Calculated properties

| crystal | symmetry | case | functional | remark | binding energy E_b of the lowest-energy direct exciton [eV] | energy of the lowest optically active exciton [eV] | refractive index at λ = 589 nm from the Bethe–Salpeter equation |
|---|---|---|---|---|---|---|---|
| C2F6Zn | P21/c | at 2 GPa | HSE06+BSE | - | 2.344 | 5.580 | 1.590 |
| TeSeO4 | Ima2 | - | HSE06+BSE | - | 0.588 | 3.671 | 2.318 |
| CmCl3 | P63/m | +3.6% shear strain between [11-20] and [1-100] | HSE06+BSE | doubtful | 1.010 | 4.849 | 2.018 |
| F2O6P2Ti | P-3 | at 0.5 GPa | HSE06+BSE | - | 1.394 | 3.593 | 1.921 |